DFT results

RbAgBrCl2 (P4/mmm, #123); r²SCAN+rVV10; E_form -1.25 eV/atom
Y2PtGe2 (C2/m); r2SCAN; stiffness matrix element C11 184 GPa; stiffness matrix element C12 71.1 GPa; stiffness matrix element C13 58.3 GPa; stiffness matrix element C22 188 GPa; stiffness matrix element C23 70.8 GPa; stiffness matrix element C33 165 GPa
rammelsbergite (NiAs2); r2SCAN; average atomic basin volume of nickel from Bader analysis 11.6 Å³; average atomic basin volume of arsenic from Bader analysis 18.6 Å³
HfCoRu2C (P4/mmm, #123), Ru-99 Mossbauer data; r2SCAN; δ(Ru) relative to metallic Ru -0.27 mm/s; Mössbauer quadrupole coupling of ruthenium -0.35 mm/s; principal component of the electric field gradient at the ruthenium site -4.49 ×10²¹ V/m²; EFG asymmetry (Ru) 0.52
AgCuIn2Te2Se2 (C2, #5); r²SCAN+rVV10; shear elastic modulus 16.9 GPa; modulus of elasticity 45.9 GPa; negative ratio of transverse to axial strain 0.36; calculated density 5.91 g/cc; bulk modulus under hydrostatic loading 53.1 GPa; elastic anisotropy (universal index) 0.93
CaAuSi2 (P21/m, #11); r2SCAN; absorption cross section per unit volume of a small sphere in water from 400 to 700 nm 11 μm²/μm³; absorption cross section per unit volume of a small sphere in water from 700 to 1350 nm 5.0 μm²/μm³
Ba3Ho2Cu2PtO10 (C2/m, #12); r2SCAN; stiffness matrix element C11 244 GPa; stiffness matrix element C12 79.6 GPa; stiffness matrix element C13 90.0 GPa; stiffness matrix element C22 224 GPa; stiffness matrix element C23 64.4 GPa; stiffness matrix element C33 163 GPa
CsK2TlBr6 (R3, #146); r²SCAN+rVV10; Cs 5p PDOS per atom integrated over occupied states 6.0; centroid of the occupied Cs 5p PDOS (E_VBM = 0) -6.43 eV; K 3p PDOS per atom integrated over occupied states 6.0; centroid of the occupied K 3p PDOS (E_VBM = 0) -11.62 eV; Tl 6s PDOS per atom integrated over occupied states 1.1; centroid of the occupied Tl 6s PDOS (E_VBM = 0) -5.02 eV